DFT results

Within r2SCAN+rVV10, AgAl4K2NaS8 [P212121, No. 19] is found to have a ρ_calc of 2.64 g/cc, an E_compound − E_competing phases of 27 meV/atom and an atomization energy per atom of 4.18 eV atom⁻¹.
Au2Hg [Immm, No. 71] was studied in r2SCAN+rVV10, where its ρ_calc equals 17.90 g/cc, its E_compound − E_competing phases equals 61 meV/atom, its atomization energy per atom equals 2.74 eV atom⁻¹ and its DOS at E_F equals 0.29 per eV per atom.
Within DFT-r2SCAN, CHf3N [R-3, No. 148] is found to have a ρ_calc of 13.08 g/cc, an E_compound − E_competing phases of 145 meV/atom, an atomization energy per atom of 7.50 eV atom⁻¹ and a DOS at E_F of 0.68 per eV per atom.
Within r2SCAN+rVV10, GeIn4Te5 [I4/m, No. 87] is found to have a ρ_calc of 6.71 g/cc, an E_compound − E_competing phases of 78 meV/atom, an atomization energy per atom of 3.03 eV atom⁻¹ and a DOS at E_F of 0.42 per eV per atom.
Within DFT-r2SCAN, BBeSc [P63/mmc, No. 194] is found to have a ρ_calc of 3.09 g/cc, an E_compound − E_competing phases of 136 meV/atom, an atomization energy per atom of 5.07 eV atom⁻¹ and a DOS at E_F of 0.38 per eV per atom.
ScTi7O12 [Pca21] was studied in DFT-r2SCAN, where its ρ_calc equals 4.42 g/cc, its E_compound − E_competing phases equals 50 meV/atom, its atomization energy per atom equals 6.75 eV atom⁻¹ and its DOS at E_F equals 0.33 per eV per atom.
AlBaBiO6Sr [F-43m, No. 216] was studied in DFT-r2SCAN, where its ρ_calc equals 7.12 g/cc, its E_compound − E_competing phases equals 54 meV/atom and its atomization energy per atom equals 5.13 eV atom⁻¹.
Within DFT-r2SCAN, Cu2GdMnNi2 [Imm2, No. 44] is found to have a ρ_calc of 8.84 g/cc, an E_compound − E_competing phases of 45 meV/atom, an atomization energy per atom of 4.27 eV atom⁻¹ and a DOS at E_F of 0.51 per eV per atom.
Ge3Pa [Pm-3m, No. 221] was studied in DFT-r2SCAN, where its ρ_calc equals 9.68 g/cc, its E_compound − E_competing phases equals -44 meV/atom, its atomization energy per atom equals 4.91 eV atom⁻¹ and its DOS at E_F equals 0.64 per eV per atom.
AlAs3HgSi5 [P1, No. 1] was studied in r2SCAN+rVV10, where its ρ_calc equals 4.48 g/cc, its E_compound − E_competing phases equals 91 meV/atom and its atomization energy per atom equals 3.85 eV atom⁻¹.
Ta2Te3 [C2/m, No. 12] was studied in rev-vdW-DF2, where its ρ_calc equals 9.43 g/cc, its E_compound − E_competing phases equals -9 meV/atom and its DOS at E_F equals 0.48 per eV per atom.
Within DFT-r2SCAN, Al4Ga2O9 [P63cm, No. 185] is found to have a ρ_calc of 4.49 g/cc, an E_compound − E_competing phases of 113 meV/atom and an atomization energy per atom of 5.83 eV atom⁻¹.
AsBa2MgP [Cmc21, No. 36] was studied in r2SCAN+rVV10, where its ρ_calc equals 4.32 g/cc, its E_compound − E_competing phases equals 9 meV/atom and its atomization energy per atom equals 3.81 eV atom⁻¹.
Within DFT-r2SCAN, Pd2Ga2Al [P-3m1] is found to have a ρ_calc of 7.86 g/cc, an E_compound − E_competing phases of 11 meV/atom, an atomization energy per atom of 4.13 eV atom⁻¹ and a DOS at E_F of 0.23 per eV per atom.
ordered W0.75Mo0.25Te2 [P63/mmc, No. 194] was studied in r2SCAN+rVV10, where its ρ_calc equals 8.98 g/cc, its E_compound − E_competing phases equals 22 meV/atom and its atomization energy per atom equals 4.41 eV atom⁻¹.
Within DFT-r2SCAN, Mg2AlB4O [R-3m] is found to have a ρ_calc of 3.00 g/cc, an E_compound − E_competing phases of 145 meV/atom, an atomization energy per atom of 5.06 eV atom⁻¹ and a DOS at E_F of 0.15 per eV per atom.
Within DFT-r2SCAN, B4Mn3 [Immm, No. 71] is found to have a ρ_calc of 6.07 g/cc, an E_compound − E_competing phases of 20 meV/atom, an atomization energy per atom of 5.31 eV atom⁻¹ and a DOS at E_F of 0.26 per eV per atom. Experiment gives it a density of 6.12 g/cm³.
pyrite-type CuS2 was studied in DFT-r2SCAN, where its ρ_calc equals 4.38 g/cc, its E_compound − E_competing phases equals 10 meV/atom, its atomization energy per atom equals 3.45 eV atom⁻¹ and its DOS at E_F equals 0.48 per eV per atom. In experiments on it, the density is 4.24 g/cm³ (pyrite type).
Al7Ni12 [R-3, No. 148] was studied in DFT-r2SCAN, where its ρ_calc equals 6.85 g/cc, its atomization energy per atom equals 4.71 eV atom⁻¹ and its DOS at E_F equals 0.606 per eV per atom.
Cr3Rh2O12 [P21/c] was studied in r2SCAN+U, where its ρ_calc equals 3.91 g/cc and its E_compound − E_competing phases equals 44 meV/atom.
Within DFT-HSE06, BiO3Tm [R3c, No. 161] is found to have a ρ_calc of 8.99 g/cc and an E_compound − E_competing phases of 44 meV/atom.
Within DFT-r2SCAN, YInO3 [P63cm] is found to have a ρ_calc of 5.97 g/cc, an E_compound − E_competing phases of 4 meV/atom and an atomization energy per atom of 5.87 eV atom⁻¹.
B2S4Zn [I-4, No. 82] was studied in r2SCAN+rVV10, where its ρ_calc equals 3.29 g/cc, its E_compound − E_competing phases equals 5 meV/atom and its atomization energy per atom equals 4.41 eV atom⁻¹.
Within DFT-r2SCAN, Ca2FO6Ta2 [Fd-3m, No. 227] is found to have a ρ_calc of 6.71 g/cc, an E_compound − E_competing phases of 77 meV/atom, an atomization energy per atom of 6.76 eV atom⁻¹ and a DOS at E_F of 0.14 per eV per atom.